Calculated properties

When BeCdSi2As4 in I-4 (-2.25% [001] uniaxial strain) is calculated with WC, the strain energy is 2.525 meV/atom and the longitudinal stress in uniaxial tension (+) or compression (−) is -1.637 GPa.
When Cs3Au3P2 in R-3m (+0.75% uniaxial strain along [11-20]) is calculated with DFT (r2SCAN), the strain energy is 0.087 meV/atom and the longitudinal stress in uniaxial tension (+) or compression (−) is 0.112 GPa.
We ran DFT (PBEsol) on CdS in R3m ((0001)-plane biaxial strain: +0.75%) and found that its strain energy is 0.831 meV/atom and its average in-plane normal stress (+ tensile, − compressive) is 0.716 GPa.
When Lu2Si2O7 in C2/m (-1.5% biaxial strain in the (100) plane) is calculated with PET-MAD-S 1.6 (machine-learned potential), the strain energy is 3.534 meV/atom and the average in-plane normal stress (+ tensile, − compressive) is -3.078 GPa.
When CuBS2 in I-42d (+4.5% [001] uniaxial strain) is calculated with PBEsol+D3, the strain energy is 10.01 meV/atom and the longitudinal stress in uniaxial tension (+) or compression (−) is 5.395 GPa.
When rutile-type ZrO2 in P42/mnm ((001)-plane biaxial strain: +1%) is calculated with DFT (PBEsol), the strain energy is 2.399 meV/atom and the average in-plane normal stress (+ tensile, − compressive) is 3.303 GPa.
When GaAlP2 in P3m1 (+1.2% shear strain between [1-100] and [0001]) is calculated with PET-OMAD-S (machine-learned potential), the strain energy is 0.354 meV/atom and the shear stress is 0.446 GPa.
We ran MACE-MPA-0 (machine-learned potential) on MgZn2In2Se6 in P1 (-2% biaxial strain in the (100) plane) and found that its strain energy is 4.342 meV/atom and its average in-plane normal stress (+ tensile, − compressive) is -1.279 GPa.
When ordered Cd0.4Hg0.6S0.6Se0.4 in Imm2 ((001)-plane biaxial strain: +2.4%) is calculated with r2SCAN+D3(BJ), the strain energy is 3.513 meV/atom and the average in-plane normal stress (+ tensile, − compressive) is 0.866 GPa.
When Ti2AlN in P63/mmc ((0001)-plane biaxial strain: -1%) is calculated with CHGNet 0.3.0 (machine-learned potential), the strain energy is 2.422 meV/atom and the average in-plane normal stress (+ tensile, − compressive) is -2.834 GPa.
We ran GFN1-xTB (tight binding) on Si in Ia-3 (+3% axial strain along [001] at fixed cross-section) and found that its strain energy is 7.059 meV/atom and its longitudinal stress in uniaxial tension (+) or compression (−) is 3.669 GPa.
We ran DFT (PBEsol) on InGaBP3 in P3m1 (-2% uniaxial strain along [0001]) and found that its strain energy is 4.659 meV/atom and its longitudinal stress in uniaxial tension (+) or compression (−) is -3.919 GPa.
When delafossite AgAlO2 in R-3m ((0001)-plane biaxial strain: -1%) is calculated with DFT-LDA, the strain energy is 3.047 meV/atom and the average in-plane normal stress (+ tensile, − compressive) is -4.144 GPa.
We ran DFT (r2SCAN) on ordered Mg0.25Zn0.75S in P-43m ((001)-plane biaxial strain: -3%) and found that its strain energy is 10.53 meV/atom and its average in-plane normal stress (+ tensile, − compressive) is -2.773 GPa.
We ran DFT (r2SCAN) on zinc-blende BeS in F-43m (-1.5% biaxial strain in the (111) plane) and found that its strain energy is 5.113 meV/atom and its average in-plane normal stress (+ tensile, − compressive) is -3.767 GPa.
When In2S3 in Imm2 (+2% axial strain along [100] at fixed cross-section) is calculated with DFT (r2SCAN), the strain energy is 2.287 meV/atom and the longitudinal stress in uniaxial tension (+) or compression (−) is 1.429 GPa.